Calculated properties

| crystal | method | signed vertical distance of Ir above the clean slab's top atoms [Å] | off-site displacement of Ir [Å] | nearest Ir–W separation [Å] | Bader charge on Ir [e] | greatest distance moved by a host atom [Å] |
|---|---|---|---|---|---|---|
| Ir in place of one W atom 3.1 Å below the W(100) surface | rev-vdW-DF2 | -3.04 | 0.04 | 2.75 | -1.13 | 0.24 |